In5LiSe9Te2Zn3 in #5 by DFT-HSE06 => calculated least direct gap 1.71 eV